Simulation summary

Within PBEsol, the (110) surface of Au6CuIn2 (P42/mnm) (12.5 Å film) is found to have a surface energy of 1.01 J/m2.
Within HISS, intermetallic Mg3ZnAl (C2/m) is found to have a density of states within about 0.2 eV of the Fermi energy of 0.269 states/eV per atom.